Computed values

According to G0W0@r2SCAN, intermetallic GaSn2Bi (space group I-42d, tetragonal) has a G0W0 electron lifetime at 2 eV of 14.7 fs, a λ_IMFP of electrons at an energy of 2 eV (G0W0) of 7.5 nm, a λ_IMFP of electrons at an energy of 5 eV (G0W0) of 1.4 nm, a G0W0 quasiparticle lifetime of holes 2 eV below the Fermi level of 13.0 fs and an inelastic mean free path (IMFP) of 2 eV holes from G₀W₀ of 5.9 nm.
At the r²SCAN level, strontium vanadium oxide (Sr4V4O11) (space group Pm, monoclinic) shows a shear modulus of elasticity of 84 GPa and a modulus of elasticity in tension of 211 GPa.
According to r²SCAN, KNiIO6 (space group P312, trigonal) has a first peak position above the first inflection point of 0.4 eV.
At the r²SCAN level, bismuth copper nickel oxide (BiCu3Ni4O12) (space group Im-3, cubic) shows a maximum local moment m_max of 0.92 Bohr magnetons, a magnetization of 0.25 T, a magnitude of the spin polarization at the Fermi level of 100 % and an energy by which FM order is favored over the best competing order of 19 meV per magnetic atom.
According to r2SCAN+rVV10, averaged at 300 K, CdClF (space group R-3m) has a direction-averaged hole mass of 3.13 m₀.
According to r²SCAN, intermetallic CoGa4Al (space group I4/mcm, tetragonal) has an E_form of -0.14 eV/atom.
According to HSE, InP3O9 (space group P-1, triclinic) has a magnetic moment of 0.00 μB/atom.
At the r2SCANh, of the electrons alone, at long wavelengths level, potassium indium bromide (KInBr4) (space group Pnna, orthorhombic) shows a linear birefringence of 0.025 and an optical index n of 1.684.
According to r²SCAN, intermetallic Pt2InBi (space group P-6m2, hexagonal) has a volume per atom of 21.6 Å³ per atom.
According to r²SCAN, zirconium molybdenum nitride (ZrMoN2) (space group Pnma, orthorhombic) has a cutoff MFP giving half of the total lattice thermal conductivity at room temperature by the BTE with the r2SCAN meta-GGA of 32.0 nm and a Γ_4ph/Γ_total of heat-carrying phonons at room temperature (r2SCAN, BTE) of 3.0 %.
According to r2SCAN with independent particles and HSE06's gap, Zn2SnO4 (space group R-3) has a V_d of 21.3, a spread in the absorption edge across light polarizations of 0.13 eV and a theoretical maximum solar cell efficiency for a film 500 nm thick of 3.1 %.
According to r²SCAN, β1-Ni3Si has an ω_p,mid/ω_p,max (principal values) of 1, a solar absorptivity of a planar surface of 34 %, a visible light transmission (VLT) at 10 nm film thickness of 16.8 %, a Q_LSP (−ε′/ε″) at 555 nm of 0.62, a reflectance at 555 nm of 69 % and a ΔR between polarizations at 555 nm of 0 points.
At the HSE level, copper gallium sulfide (CuGa5S8) (space group C2, monoclinic) shows a calculated direct gap E_g^dir of 2.09 eV.
At the r2SCAN+rVV10 level, lead telluride (Pb5Te6) (space group C2/m, monoclinic) shows a calculated density of 7.88 g/cm3, an energy relative to the most stable decomposition products of 114 meV/atom, an E_coh per atom of 3.11 eV/atom and a density of states at the Fermi energy of 0.84 per eV per atom.
At the r2SCAN+U level, weberite-type Ba2U2O7 shows a shear modulus of elasticity of 54 GPa and a modulus of elasticity in tension of 138 GPa.
At the r²SCAN level, YGa3 (space group Pm-3m) shows a volume per atom of 19.2 Å³ per atom.